Relaxed structures from a DFT study of interstitial Cu at the Frank partial of vacancy type in Si (Fd-3m)

They can include metastable forms and reference structures, such as a clean host or a free molecule. Learned potentials proposed many of the starting structures, and made any amorphous part.

The host after the guest has left (Si616), relaxed in r2SCAN:
616
Lattice="21.269 -20.057 -2.2998 19.0102 20.057 1.6686 0 0 15.3992" pbc="T T T"
Si 34.032 -6.101 -0.575
Si 34.038 -3.715 -0.592
Si 36.25 -2.807 -0.599
Si 31.859 -7.11 -0.529
Si 22.972 -13.388 -0.354
Si 23.017 -11.034 -0.354
Si 29.704 -10.625 -0.43
Si 25.25 -10.162 -0.375
Si 25.301 -7.797 -0.367
Si 27.494 -6.783 -0.383
Si 22.998 -4.179 -0.351
Si 18.643 -1.133 -0.377
Si 18.387 -17.291 -0.342
Si 20.668 -16.531 -0.345
Si 20.711 -14.179 -0.338
Si 16.146 -13.318 -0.305
Si 16.189 -10.948 -0.296
Si 18.476 -10.33 -0.326
Si 18.516 -8.006 -0.333
Si 20.761 -7.277 -0.349
Si 14.029 -6.859 -0.294
Si 20.785 -4.963 -0.348
Si 14.053 -4.528 -0.328
Si 27.571 -4.386 -0.325
Si 16.364 -4.158 -0.343
Si 29.7 -3.115 -0.28
Si 22.951 -1.883 -0.325
Si 25.113 -1.078 -0.3
Si 11.758 -9.678 -0.201
Si 11.735 -7.294 -0.166
Si 25.107 1.183 -0.169
Si 7.35 -6.026 -0.089
Si 7.385 -3.615 -0.043
Si 9.659 -2.873 -0.046
Si 2.786 -0.376 0.047
Si 7.302 0.44 0.136
Si 9.542 -0.346 0.249
Si 30.483 -0.875 0.828
Si 29.254 1.145 0.877
Si 32.847 -0.664 1.182
Si 13.206 -1.361 1.27
Si 39.647 -0.384 1.304
Si 37.382 0.378 1.277
Si 30.407 3.206 1.348
Si 30.755 -6.498 1.447
Si 32.972 -3.06 1.397
Si 15.487 -1.137 1.425
Si 32.778 3.643 1.353
Si 32.873 6.083 1.396
Si 26.348 -13.277 1.548
Si 26.38 -10.906 1.542
Si 28.566 -9.93 1.509
Si 28.606 -7.555 1.518
Si 30.812 -4.138 1.496
Si 19.697 -1.908 1.537
Si 15.46 1.126 1.523
Si 28.535 7.435 1.465
Si 28.511 9.807 1.506
Si 21.824 -17.292 1.577
Si 24.087 -16.496 1.573
Si 17.278 -14.139 1.607
Si 24.115 -14.136 1.568
Si 19.561 -13.432 1.589
Si 19.608 -11.089 1.594
Si 21.865 -10.319 1.573
Si 15.109 -10.073 1.636
Si 21.903 -7.983 1.574
Si 15.12 -7.728 1.624
Si 17.413 -7.226 1.592
Si 24.132 -7.139 1.561
Si 17.449 -4.928 1.58
Si 24.153 -4.807 1.579
Si 19.674 -4.213 1.574
Si 26.347 -3.861 1.598
Si 12.976 -3.643 1.595
Si 21.856 -1.139 1.579
Si 21.824 1.162 1.632
Si 17.571 1.946 1.59
Si 23.961 4.204 1.611
Si 26.252 4.604 1.552
Si 19.564 5.008 1.65
Si 26.259 6.941 1.567
Si 21.781 8.053 1.633
Si 21.792 10.372 1.64
Si 24.07 11.007 1.599
Si 24.085 13.366 1.619
Si 12.835 -10.614 1.705
Si 26.229 -1.548 1.686
Si 23.989 1.925 1.709
Si 17.368 4.222 1.671
Si 12.773 4.403 1.742
Si 19.546 7.315 1.666
Si 14.987 7.789 1.716
Si 15.018 10.147 1.725
Si 17.242 11.035 1.689
Si 17.269 13.388 1.693
Si 19.521 14.189 1.665
Si 19.544 16.539 1.676
Si 21.817 17.299 1.663
Si 8.408 -6.96 1.82
Si 10.658 -6.344 1.785
Si 10.667 -3.93 1.837
Si 12.797 6.778 1.762
Si 10.562 10.552 1.78
Si 3.961 -3.538 1.911
Si 6.234 -2.788 1.899
Si 3.969 2.8 1.949
Si 10.688 3.134 1.939
Si 6.211 3.653 1.942
Si 6.223 6.043 1.92
Si 8.406 7.032 1.888
Si 6.176 -0.38 2.033
Si 3.932 0.409 1.983
Si 10.569 0.672 2.233
Si 27.959 -0.067 2.383
Si 29.841 -1.149 3.129
Si 12.623 -0.118 3.138
Si 33.964 0.33 3.125
Si 36.238 -0.417 3.184
Si 33.949 2.77 3.243
Si 36.231 3.545 3.248
Si 34.055 -6.129 3.315
Si 34.096 -3.749 3.323
Si 36.286 -2.814 3.262
Si 31.851 7.055 3.342
Si 29.706 -10.635 3.432
Si 31.89 -7.155 3.378
Si 29.631 -3.482 3.426
Si 16.504 -1.892 3.362
Si 14.245 1.579 3.44
Si 29.567 4.131 3.363
Si 29.588 6.512 3.394
Si 18.387 -17.288 3.502
Si 20.667 -16.533 3.502
Si 20.708 -14.183 3.51
Si 22.967 -13.399 3.495
Si 16.161 -13.321 3.542
Si 23.006 -11.05 3.495
Si 18.472 -10.338 3.523
Si 25.235 -10.195 3.474
Si 18.503 -8.017 3.516
Si 25.271 -7.844 3.481
Si 20.744 -7.293 3.501
Si 27.461 -6.886 3.458
Si 20.75 -4.985 3.503
Si 14.053 -4.53 3.52
Si 27.489 -4.537 3.499
Si 16.364 -4.159 3.503
Si 22.951 -4.208 3.501
Si 22.822 -1.923 3.528
Si 18.655 -1.134 3.451
Si 18.608 1.165 3.502
Si 20.758 1.938 3.542
Si 27.293 3.711 3.508
Si 22.873 4.973 3.54
Si 22.885 7.273 3.548
Si 25.167 7.804 3.5
Si 25.163 10.148 3.51
Si 27.433 10.717 3.451
Si 16.189 -10.954 3.552
Si 11.755 -9.687 3.647
Si 14.027 -6.863 3.554
Si 24.937 -1.097 3.566
Si 13.978 3.859 3.64
Si 20.663 4.244 3.564
Si 16.167 4.81 3.607
Si 16.157 7.135 3.632
Si 18.379 7.993 3.597
Si 18.394 10.326 3.607
Si 20.644 11.107 3.571
Si 20.67 13.446 3.583
Si 16.123 14.122 3.624
Si 22.945 14.159 3.552
Si 16.139 16.486 3.621
Si 18.391 17.296 3.604
Si 11.734 -7.3 3.682
Si 24.896 1.167 3.699
Si 11.66 7.465 3.702
Si 11.698 9.851 3.707
Si 13.876 10.856 3.659
Si 13.904 13.23 3.656
Si 7.347 -6.024 3.76
Si 7.383 -3.613 3.807
Si 9.658 -2.872 3.804
Si 9.549 6.304 3.814
Si 2.784 -0.375 3.893
Si 0.528 0.39 3.868
Si 27.166 1.418 3.937
Si 7.35 2.872 3.871
Si 9.539 3.878 3.859
Si 7.298 0.441 3.987
Si 9.541 -0.345 4.101
Si 30.802 0.246 4.895
Si 13.218 -1.361 5.118
Si 33.005 -0.493 5.103
Si 37.398 0.384 5.126
Si 32.927 -2.938 5.211
Si 39.656 -0.381 5.154
Si 30.591 2.893 5.151
Si 32.854 3.641 5.193
Si 32.896 6.075 5.242
Si 30.752 -6.445 5.317
Si 30.793 -4.055 5.334
Si 15.502 -1.136 5.271
Si 28.525 7.428 5.332
Si 21.818 -17.291 5.43
Si 24.084 -16.497 5.425
Si 24.114 -14.136 5.42
Si 19.571 -13.426 5.441
Si 26.348 -13.276 5.402
Si 19.609 -11.086 5.445
Si 26.382 -10.904 5.395
Si 21.864 -10.321 5.424
Si 28.57 -9.925 5.368
Si 21.894 -7.988 5.424
Si 28.613 -7.546 5.374
Si 17.403 -7.236 5.443
Si 24.121 -7.148 5.408
Si 17.434 -4.938 5.432
Si 24.127 -4.818 5.424
Si 19.654 -4.223 5.429
Si 26.314 -3.877 5.417
Si 12.979 -3.642 5.444
Si 19.646 -1.917 5.396
Si 21.789 -1.144 5.445
Si 15.467 1.128 5.362
Si 17.58 1.944 5.424
Si 26.222 4.606 5.425
Si 26.246 6.941 5.42
Si 28.507 9.802 5.364
Si 24.066 11.007 5.443
Si 17.293 -14.125 5.461
Si 15.103 -10.084 5.485
Si 15.111 -7.739 5.474
Si 26.099 -1.574 5.518
Si 21.721 1.156 5.499
Si 17.366 4.219 5.518
Si 23.929 4.206 5.474
Si 19.561 5.005 5.495
Si 19.543 7.313 5.513
Si 21.777 8.051 5.479
Si 21.789 10.37 5.488
Si 17.241 11.034 5.54
Si 17.269 13.387 5.546
Si 24.082 13.367 5.466
Si 19.52 14.189 5.515
Si 19.545 16.54 5.526
Si 21.816 17.301 5.511
Si 12.827 -10.629 5.551
Si 10.659 -6.344 5.632
Si 23.856 1.933 5.583
Si 12.774 4.402 5.592
Si 12.797 6.777 5.615
Si 14.987 7.787 5.568
Si 15.018 10.145 5.58
Si 8.407 -6.955 5.669
Si 10.67 -3.928 5.685
Si 6.231 -2.785 5.749
Si 8.407 7.025 5.745
Si 10.575 10.522 5.665
Si 3.957 -3.534 5.761
Si 3.919 0.409 5.838
Si 3.965 2.799 5.8
Si 10.688 3.133 5.79
Si 6.208 3.649 5.793
Si 6.221 6.039 5.773
Si 6.168 -0.378 5.885
Si 27.696 0.138 5.867
Si 10.577 0.672 6.083
Si 29.721 -0.703 6.75
Si 12.636 -0.115 6.986
Si 34.091 0.395 7.031
Si 34.054 -3.686 7.142
Si 36.276 -2.801 7.109
Si 36.309 -0.405 7.069
Si 33.999 2.814 7.112
Si 36.266 3.566 7.108
Si 29.601 3.989 7.119
Si 31.882 -7.129 7.232
Si 34.04 -6.085 7.154
Si 29.595 -3.177 7.155
Si 16.495 -1.896 7.223
Si 29.605 6.422 7.2
Si 31.851 7.036 7.182
Si 22.972 -13.391 7.348
Si 23.013 -11.039 7.345
Si 29.709 -10.633 7.286
Si 25.244 -10.173 7.323
Si 25.285 -7.814 7.325
Si 27.476 -6.819 7.296
Si 27.514 -4.44 7.314
Si 18.643 -1.137 7.324
Si 14.263 1.581 7.29
Si 27.296 3.714 7.343
Si 25.154 7.815 7.344
Si 27.429 10.723 7.298
Si 18.394 -17.28 7.369
Si 20.672 -16.529 7.361
Si 20.713 -14.178 7.365
Si 16.164 -13.316 7.393
Si 16.189 -10.952 7.403
Si 18.471 -10.338 7.374
Si 18.498 -8.02 7.368
Si 20.738 -7.299 7.353
Si 14.026 -6.865 7.404
Si 20.739 -4.992 7.356
Si 14.051 -4.533 7.371
Si 16.361 -4.163 7.358
Si 22.938 -4.217 7.353
Si 22.765 -1.935 7.386
Si 24.865 -1.109 7.421
Si 18.561 1.161 7.364
Si 20.697 1.939 7.413
Si 20.645 4.246 7.419
Si 22.853 4.98 7.399
Si 22.874 7.279 7.401
Si 18.379 7.992 7.447
Si 25.158 10.157 7.356
Si 20.642 11.107 7.421
Si 20.667 13.447 7.435
Si 22.941 14.164 7.399
Si 11.755 -9.688 7.493
Si 11.733 -7.301 7.531
Si 24.827 1.159 7.531
Si 13.978 3.858 7.492
Si 16.167 4.807 7.457
Si 16.157 7.134 7.484
Si 18.392 10.326 7.459
Si 13.884 10.843 7.525
Si 13.921 13.213 7.534
Si 16.132 14.122 7.483
Si 16.157 16.487 7.485
Si 18.402 17.298 7.461
Si 7.347 -6.016 7.606
Si 11.666 7.451 7.565
Si 11.71 9.829 7.582
Si 7.383 -3.608 7.655
Si 9.66 -2.871 7.652
Si 0.506 0.39 7.736
Si 27.097 1.426 7.666
Si 7.349 2.871 7.722
Si 9.539 3.874 7.711
Si 9.55 6.298 7.669
Si 2.77 -0.375 7.754
Si 7.299 0.44 7.835
Si 9.543 -0.344 7.948
Si 30.723 0.38 8.685
Si 32.934 -0.428 8.909
Si 32.9 -2.871 9.044
Si 13.215 -1.359 8.97
Si 39.638 -0.379 9.04
Si 37.373 0.391 9.036
Si 30.588 2.934 9.01
Si 32.856 3.666 9.046
Si 30.717 -6.333 9.123
Si 30.729 -3.892 9.103
Si 15.497 -1.137 9.13
Si 32.899 6.089 9.094
Si 28.534 7.405 9.139
Si 26.385 -10.889 9.243
Si 28.57 -9.898 9.209
Si 28.615 -7.509 9.208
Si 15.467 1.127 9.227
Si 26.221 4.635 9.247
Si 28.511 9.789 9.193
Si 21.823 -17.288 9.286
Si 24.088 -16.492 9.278
Si 17.286 -14.126 9.315
Si 24.117 -14.13 9.271
Si 19.568 -13.426 9.294
Si 26.35 -13.265 9.251
Si 19.61 -11.084 9.295
Si 21.866 -10.317 9.274
Si 15.107 -10.076 9.335
Si 21.899 -7.983 9.273
Si 15.115 -7.732 9.325
Si 17.407 -7.231 9.296
Si 24.127 -7.138 9.255
Si 17.44 -4.934 9.287
Si 24.141 -4.809 9.267
Si 19.663 -4.222 9.288
Si 26.327 -3.852 9.252
Si 12.979 -3.64 9.294
Si 19.657 -1.916 9.267
Si 26.076 -1.557 9.344
Si 21.803 -1.145 9.329
Si 17.578 1.943 9.301
Si 23.931 4.205 9.317
Si 19.553 5.007 9.35
Si 26.244 6.962 9.254
Si 21.773 8.055 9.333
Si 21.788 10.374 9.338
Si 24.061 11.022 9.285
Si 24.081 13.377 9.311
Si 12.831 -10.615 9.402
Si 21.696 1.155 9.351
Si 23.824 1.932 9.429
Si 17.361 4.218 9.371
Si 12.776 4.398 9.449
Si 19.541 7.314 9.365
Si 14.99 7.783 9.426
Si 15.022 10.141 9.443
Si 17.243 11.035 9.396
Si 17.27 13.389 9.406
Si 19.521 14.192 9.371
Si 19.546 16.542 9.386
Si 21.816 17.3 9.368
Si 8.409 -6.951 9.509
Si 10.66 -6.341 9.48
Si 10.67 -3.927 9.534
Si 12.8 6.773 9.478
Si 10.572 10.538 9.519
Si 3.962 -3.537 9.614
Si 6.235 -2.787 9.6
Si 27.668 0.168 9.577
Si 10.688 3.133 9.643
Si 6.208 3.651 9.645
Si 6.222 6.041 9.625
Si 8.408 7.027 9.598
Si 6.173 -0.379 9.734
Si 3.926 0.409 9.686
Si 3.965 2.8 9.652
Si 10.572 0.672 9.934
Si 29.683 -0.616 10.521
Si 12.626 -0.118 10.838
Si 33.884 0.399 10.944
Si 34.013 -6.049 11.004
Si 34.007 -3.646 10.992
Si 29.589 -3.095 11.013
Si 36.238 -2.789 10.965
Si 36.176 -0.394 10.955
Si 33.966 2.824 10.975
Si 36.248 3.562 10.965
Si 29.583 4.066 10.953
Si 29.599 6.472 11.039
Si 31.853 7.054 11.032
Si 29.702 -10.605 11.132
Si 31.831 -7.035 11.068
Si 27.486 -6.799 11.138
Si 27.537 -4.417 11.149
Si 16.501 -1.89 11.079
Si 14.252 1.575 11.145
Si 27.431 10.729 11.13
Si 18.38 -17.283 11.222
Si 20.664 -16.528 11.213
Si 20.711 -14.177 11.216
Si 22.971 -13.387 11.198
Si 16.161 -13.308 11.245
Si 23.016 -11.034 11.195
Si 18.477 -10.331 11.225
Si 25.247 -10.163 11.171
Si 18.509 -8.012 11.219
Si 25.295 -7.801 11.171
Si 20.751 -7.29 11.205
Si 20.767 -4.982 11.211
Si 14.055 -4.525 11.221
Si 16.365 -4.156 11.21
Si 22.975 -4.209 11.214
Si 18.65 -1.132 11.187
Si 18.593 1.167 11.235
Si 27.283 3.768 11.154
Si 22.856 4.979 11.245
Si 22.878 7.28 11.249
Si 25.15 7.849 11.174
Si 25.155 10.18 11.195
Si 16.193 -10.943 11.254
Si 11.76 -9.673 11.343
Si 14.031 -6.856 11.255
Si 22.834 -1.927 11.26
Si 24.952 -1.105 11.315
Si 20.738 1.943 11.295
Si 13.981 3.852 11.344
Si 20.649 4.248 11.267
Si 16.169 4.803 11.312
Si 16.163 7.128 11.336
Si 18.382 7.992 11.301
Si 18.399 10.324 11.31
Si 20.647 11.108 11.273
Si 20.672 13.447 11.286
Si 16.12 14.132 11.338
Si 22.947 14.159 11.253
Si 16.133 16.498 11.341
Si 18.388 17.301 11.317
Si 11.738 -7.29 11.381
Si 24.802 1.161 11.371
Si 27.05 1.481 11.362
Si 11.661 7.467 11.419
Si 11.699 9.854 11.44
Si 13.875 10.867 11.373
Si 13.898 13.247 11.381
Si 7.35 -6.025 11.458
Si 7.385 -3.614 11.506
Si 9.66 -2.873 11.503
Si 9.55 6.305 11.522
Si 2.786 -0.375 11.603
Si 0.53 0.393 11.587
Si 7.351 2.873 11.572
Si 9.539 3.878 11.563
Si 7.3 0.441 11.685
Si 9.542 -0.346 11.798
Si 30.315 0.529 12.552
Si 13.208 -1.361 12.821
Si 32.853 -2.865 12.924
Si 32.637 -0.429 12.854
Si 39.643 -0.381 12.866
Si 37.377 0.388 12.854
Si 30.542 3.037 12.852
Si 32.838 3.682 12.904
Si 30.681 -6.28 13.003
Si 30.676 -3.805 13.028
Si 15.488 -1.137 12.979
Si 26.203 4.718 13.041
Si 32.894 6.106 12.95
Si 28.528 7.463 12.975
Si 28.51 9.826 13.035
Si 21.826 -17.289 13.13
Si 24.09 -16.491 13.125
Si 24.119 -14.129 13.119
Si 19.562 -13.427 13.143
Si 26.351 -13.261 13.099
Si 19.613 -11.082 13.145
Si 26.384 -10.884 13.093
Si 21.872 -10.31 13.125
Si 28.564 -9.883 13.061
Si 21.918 -7.973 13.124
Si 28.601 -7.487 13.069
Si 17.417 -7.22 13.145
Si 24.152 -7.122 13.109
Si 17.451 -4.923 13.135
Si 24.2 -4.786 13.128
Si 19.676 -4.21 13.134
Si 26.417 -3.825 13.12
Si 12.977 -3.642 13.145
Si 19.686 -1.905 13.119
Si 27.988 0.286 13.147
Si 15.462 1.126 13.077
Si 26.239 7.025 13.082
Si 24.07 11.009 13.146
Si 17.276 -14.132 13.164
Si 15.118 -10.059 13.186
Si 15.125 -7.718 13.175
Si 26.337 -1.507 13.158
Si 21.839 -1.132 13.181
Si 21.786 1.171 13.23
Si 17.573 1.944 13.151
Si 17.368 4.22 13.225
Si 23.939 4.211 13.163
Si 19.563 5.007 13.203
Si 19.547 7.314 13.217
Si 21.78 8.054 13.183
Si 21.793 10.372 13.189
Si 17.245 11.035 13.241
Si 17.273 13.389 13.249
Si 24.085 13.367 13.168
Si 19.524 14.191 13.218
Si 19.545 16.541 13.232
Si 21.818 17.3 13.216
Si 12.845 -10.589 13.254
Si 10.659 -6.343 13.333
Si 23.942 1.935 13.34
Si 12.776 4.395 13.294
Si 12.804 6.766 13.318
Si 14.991 7.784 13.268
Si 15.024 10.142 13.278
Si 8.409 -6.958 13.366
Si 10.668 -3.929 13.385
Si 6.236 -2.789 13.449
Si 8.405 7.045 13.445
Si 10.547 10.601 13.36
Si 3.963 -3.539 13.463
Si 3.934 0.411 13.536
Si 3.97 2.802 13.501
Si 10.688 3.13 13.49
Si 6.211 3.657 13.494
Si 6.223 6.05 13.473
Si 6.177 -0.381 13.585
Si 10.57 0.671 13.782
Si 36.204 -0.41 14.75
Si 12.623 -0.117 14.688
Si 33.918 0.355 14.728
Si 33.93 2.79 14.829
Si 36.221 3.552 14.819
Si 29.579 4.221 14.788
Si 16.495 -1.892 14.923
Si 27.288 3.9 14.921
Si 29.604 6.575 14.878
Si 31.866 7.088 14.885
Si 14.247 1.577 14.994
Si 27.389 1.603 14.95
Si 27.434 10.72 14.993
Si 18.594 1.166 15.076
Si 20.739 1.941 15.131
Si 20.663 4.247 15.121
Si 22.873 4.981 15.096
Si 22.884 7.28 15.101
Si 25.165 7.816 15.053
Si 18.382 7.993 15.149
Si 25.163 10.156 15.063
Si 20.648 11.107 15.122
Si 20.673 13.445 15.134
Si 22.947 14.158 15.104
Si 13.98 3.856 15.193
Si 16.168 4.809 15.16
Si 16.16 7.134 15.183
Si 11.661 7.464 15.248
Si 18.398 10.325 15.158
Si 13.877 10.857 15.203
Si 13.904 13.231 15.199
Si 16.121 14.127 15.175
Si 16.131 16.493 15.175
Si 18.386 17.299 15.158
Si 11.7 9.848 15.251
Si 0.528 0.391 15.424
Si 7.352 2.872 15.42
Si 9.54 3.878 15.407
Si 9.55 6.304 15.362
